Simulation summary

Compound, Space group, Case, Method, Mean nearest-neighbour distance [Å], Height difference between the highest and lowest nuclei in the film [Å], Separation of the closest pair of atoms [Å]
double perovskite Sr2CuOsO6 (100), -, t_film = 8.0 Å, r2SCAN, 1.963, 8.247, 1.717
Ca3Pt4Ga2, C2/m, "(110) surface, 7.8 Å film", r2SCAN, 2.640, 6.803, 2.468
SrWO4 (010), P2/c, t_film = 17.3 Å, PBEsol, 1.911, 16.40, 1.769
Ca2Mg3La, P4/mmm, "(110) surface, 11.0 Å film", r2SCAN, 3.343, 8.488, 3.312